gaseous RhO(OH)⁻, anion of: hydroxooxorhodium by ωB97M-V//ωB97X-D3(BJ) → lowest-energy spin multiplicity 4
gas-phase dissociation AlF3(NHMe2) → AlF2(NHMe2) + F by r²SCAN-D4//ωB97X-D3(BJ) (remark: not checked against measurements) → energy required to break the bond at T = 0 K 7.04 eV
amorphous InGaZnO$_4$ generated with a cooling rate of 270 K/ps, Ga atom (with a share of the trapped electrons; neighbours O at 1.87, 1.93 and 2.06 Å; nearest metal In at 2.85 Å; 1.55 Å from the defect) at an O vacancy (charge 0; the missing O was bonded to 2 In, 1 Ga and 1 Zn; nearest metals Ga at 1.5 Å, Zn at 2.2 Å, In at 2.3 Å, In at 2.8 Å and Ga at 3.3 Å) by r²SCAN ΔSCF (remark: not checked against measurements; a learned potential made the glass) → Ga 2p core-level binding energy shift relative to the Ga average in the defect-free film -0.58 eV
CH$_3$F adsorbed at the fluorinated ($\bar{1}$11) face of monoclinic HfO$_2$, 18.3 F per square nanometre, adsorbed without dissociation, 0.76/nm² by r²SCAN+rVV10 (remark: the surface is metastable, as it has a lower form; a bond of the surface opens) → shortest F_ads–Hf_surf bond distance 2.33 Å, largest-magnitude change in C-F bond length on adsorption (signed) 0.059 Å, largest-magnitude change in C-H bond length on adsorption (signed) -0.006 Å
CH$_3$C(CH$_2$)N* → CH$_3$CCH$_2$* + N* on the Al-terminated θ-CuAl$_2$(001) surface by RPBE//rev-vdW-DF2 (remark: not checked against measurements) → ΔE$_r$ (each adsorbed species calculated separately) -0.46 eV
(111)-oriented silicon with hydrogen surface termination outside the reaction site, band of the antisymmetric deformation of SiH3 bonded to Si (2 modes per cell) at the reacting site after the step SiH4(g) → SiH3* + H* (at two neighbouring top atoms (bare Si and bare Si)), 1.2 nm² surface cell by r²SCAN+rVV10 (remark: the product may have lower forms) → ω$_{harm}$ (intensity-weighted mean) 936 1/cm, harmonic wavenumber after deuteration (H → D) 671 1/cm
hexagonal gallium nitride (GaN) [P6$_3$mc], oxygen replacing nitrogen at the prismatic stacking fault on the (11$\bar{2}$0) plane, 1/2[1$\bar{1}$01] translation, in the +1 charge state by HSE06 on r²SCAN geometries (remark: not checked against measurements) → segregation energy at the site closest to the fault plane (negative = bound) -0.326 eV
clean ruthenium (0001) surface, phenylphosphonic acid adsorbed, surface cell area 1.01 nm² by RPBE//r²SCAN+rVV10 (remark: not checked against measurements) → non-dissociative adsorption energy (negative if bound) -0.80 eV
the second intermediate in the aqueous cleavage of the Si-O bond of Si(OH)2-O in the ring Si(OH)2O(SiH2O)2 (a cluster model of strained SiO2) by water (helped by H3PO4), 3 further explicit waters, etchant at 1 mol/L, associative path; at this point: adduct by B3LYP-D4/C-PCM → Si–O distance to the leaving group 1.665 Å
low quartz (SiO$_2$), germanium at the silicon position paired with phosphorus at the silicon position, charge 0, spin 1/2, about C1 symmetry, nucleus: Ge with 4 O at 1.78 to 2.12 Å, part of the defect and with the most spin by PBEsol on HSE06 geometries (remark: this charge is never the stable one; the isotropic part lacks core polarization) → ⁷³Ge Fermi contact hyperfine interaction -834 MHz, uniaxial part (A∥ − A$_{iso}$)/2 of the Ge-73 hyperfine tensor -13.1 MHz
the gas-phase dissociative ionization e⁻ + Ga(C5Me5)Me2 → GaMe2 + C5Me5⁺ + 2 e⁻ by B2GP-PLYP-D3(BJ)//ωB97X-D3(BJ) (remark: not checked against measurements) → minimum energy thermochemically required for the reaction at 0 K 9.58 eV
otherwise hydrogen-terminated 4H-SiC(000$\bar{1}$) surface with steps one bilayer high, reaction N2(g) → N2* (addition to dangling bonds; one N atom bonds to each site) at an atom of a step's edge and the lower terrace's nearest (bare Si and bare C), 2.62 nm² supercell by r²SCAN+rVV10 (remark: this method missed its lab check on barriers; a barrierless path may exist) → E$_a$ (relative to the adsorbed state) 0.29 eV, E$_{TS}$ − E(separated reactants) -0.01 eV, backward reaction barrier 0.65 eV, energetic span δE, max(E$_j$ − E$_i$) with state j after state i 0.29 eV
third intermediate in the aqueous cleavage of the Si-O bond of SiF3-OSi(OH)3 (a cluster model of SiO2) by HF with H3PO4, 3 further explicit waters, etchant at 1 mol/L, its parts already together, associative path; at this point: adduct by ωB97M-V/SMD//B3LYP-D4 → Si-O WBO (bond to leaving group) 0.40, central Si atomic charge (IAO) 2.00 e, intrinsic atomic orbital (IAO) charge of the departing oxygen -0.87 e
a-In–Ga–Zn–O with cation ratio In:Ga:Zn = 2:1:3, 12 non-hydroxyl O atoms (those within 4 Å of the defect) at interstitial H (charge -1; as a hydroxyl; nearest metals Zn at 2.3 Å, Zn at 2.4 Å, Zn at 2.5 Å, In at 2.5 Å and Zn at 2.7 Å) by r²SCAN (remark: not checked against measurements; a learned potential made the glass; it may ionize in a larger cell; metals trap two of the electrons, and in HSE06 such forms are almost never as stable as charge +1; includes a lasting rearrangement of the glass; without the cell's charged background, about 0.2 eV higher per unit of positive charge) → average defect-induced change in the initial-state O 1s binding energy of the same atoms -0.05 eV
wurtzite GaN alloyed with Dy at 25% of the cation sites, unstressed, one Ga$_{36}$Dy$_{12}$N$_{48}$ SQS, +P to −P along the lowest unconstrained path located, 48 f.u. switched by LDA (remark: not checked against measurements) → energy barrier to polarisation reversal, ΔE$_b$ 92.9 meV per formula unit
a-In–Ga–Zn–O with cation ratio In:Ga:Zn = 1:3:6, Ga atom (with a share of the trapped electrons; neighbours O at 1.83, 1.83 and 1.93 Å; nearest metal Zn at 2.64 Å; 1.58 Å from the defect) at an O vacancy (charge 0; the missing O was bonded to 1 Ga and 3 Zn; nearest metals Ga at 1.6 Å, Zn at 1.6 Å, Zn at 1.9 Å, Zn at 2.5 Å and Zn at 3.3 Å) by HSE06 on r²SCAN geometries (remark: such values missed their lab check; a learned potential made the glass) → nuclear quadrupole coupling constant C_Q of ⁷¹Ga 17.1 MHz, EFG tensor asymmetry 0.68